Simulation summary

Crystal; Method; Remark; Result
WTe₂/PtS₂ bilayer; r2SCAN+rVV10 with HSE06 band edges; this method failed a lab check: barrier for holes; valence band offset of PtS₂ with respect to WTe₂ -2.02 eV
Mo0.25W0.75Te2 on WTe2; r2SCAN+rVV10 with HSE06 band edges; this method failed a lab check: barrier for holes; valence band offset of WTe₂ with respect to Mo₀.₂₅W₀.₇₅Te₂ 0.0902 eV
CdBr₂/PtTeS bilayer; r2SCAN+rVV10 with HSE06 band edges; this method failed a lab check: barrier for holes; valence band offset of PtTeS with respect to CdBr₂ 1.42 eV
BN/antimonene bilayer; r2SCAN+rVV10 with HSE06 band edges; this method failed a lab check: barrier for holes; valence band offset of antimonene with respect to BN 1.91 eV
Sb₂Te₂Se/GeS bilayer; r2SCAN+rVV10 with HSE06 band edges; this method failed a lab check: barrier for holes; valence band offset of GeS with respect to Sb₂Te₂Se -0.291 eV
PtSe2 on PdSe2; r2SCAN+rVV10 with HSE06 band edges; this method failed a lab check: barrier for holes; valence band offset of PdSe₂ with respect to PtSe₂ -0.147 eV
Mg(OH)2 on PbI2; r2SCAN+rVV10 with HSE06 band edges; this method failed a lab check: barrier for holes; valence band offset of PbI₂ with respect to Mg(OH)₂ -1.12 eV
SnSe on SnSe2; r2SCAN+rVV10 with HSE06 band edges; "unreliable, as it has next to no gap; this method failed a lab check: barrier for holes"; valence band offset of SnSe₂ with respect to SnSe -1.27 eV
HfNCl/Sb₂Te₃ bilayer; r2SCAN+rVV10 with HSE06 band edges; this method failed a lab check: barrier for holes; valence band offset of Sb₂Te₃ with respect to HfNCl 2.31 eV
SnS/MoSe₂ bilayer; r2SCAN+rVV10 with HSE06 band edges; this method failed a lab check: barrier for holes; valence band offset of MoSe₂ with respect to SnS -0.444 eV
WTeS/HfS₂ bilayer; r2SCAN+rVV10 with HSE06 band edges; this method failed a lab check: barrier for holes; valence band offset of HfS₂ with respect to WTeS -0.828 eV
In2Se3-tet/HfNI bilayer; r2SCAN+rVV10 with HSE06 band edges; this method failed a lab check: barrier for holes; valence band offset of HfNI with respect to In₂Se₃-tet 0.249 eV
MoSeS on WSSe; r2SCAN+rVV10 with HSE06 band edges; this method failed a lab check: barrier for holes; valence band offset of WSSe with respect to MoSeS 1.04 eV
PbI2 on PtSeTe; r2SCAN+rVV10 with HSE06 band edges; this method failed a lab check: barrier for holes; valence band offset of PtSeTe with respect to PbI₂ 1.97 eV
Sb₂Te₃/In2Se3-down bilayer; r2SCAN+rVV10 with HSE06 band edges; this method failed a lab check: barrier for holes; valence band offset of In₂Se₃-down with respect to Sb₂Te₃ -0.187 eV
GaS on Bi2Te2Se; r2SCAN+rVV10 with HSE06 band edges; this method failed a lab check: barrier for holes; valence band offset of Bi₂Te₂Se with respect to GaS 1.18 eV
PtSTe on ZrNCl; r2SCAN+rVV10 with HSE06 band edges; "unreliable, as it has next to no gap; this method failed a lab check: barrier for holes"; valence band offset of ZrNCl with respect to PtSTe -2.32 eV
InSe/MoTeS bilayer; r2SCAN+rVV10 with HSE06 band edges; this method failed a lab check: barrier for holes; valence band offset of MoTeS with respect to InSe 0.236 eV
PdSe₂/MoSSe bilayer; r2SCAN+rVV10 with HSE06 band edges; this method failed a lab check: barrier for holes; valence band offset of MoSSe with respect to PdSe₂ 0.363 eV
LaOI/InSe bilayer; r2SCAN+rVV10 with HSE06 band edges; this method failed a lab check: barrier for holes; valence band offset of InSe with respect to LaOI 0.530 eV
MoSTe/MoₓW₁₋ₓTe₂ (x = 0.75) bilayer; r2SCAN+rVV10 with HSE06 band edges; this method failed a lab check: barrier for holes; valence band offset of Mo₀.₇₅W₀.₂₅Te₂ with respect to MoSTe -0.217 eV
PtSTe/MoₓW₁₋ₓS₂ (x = 0.5) bilayer; r2SCAN+rVV10 with HSE06 band edges; this method failed a lab check: barrier for holes; valence band offset of Mo₀.₅W₀.₅S₂ with respect to PtSTe -1.01 eV
MgAl₂S₄/SnSb₂Te₄ bilayer; r2SCAN+rVV10 with HSE06 band edges; this method failed a lab check: barrier for holes; valence band offset of SnSb₂Te₄ with respect to MgAl₂S₄ 0.989 eV
PbO/PdS₂ bilayer; r2SCAN+rVV10 with HSE06 band edges; this method failed a lab check: barrier for holes; valence band offset of PdS₂ with respect to PbO -0.656 eV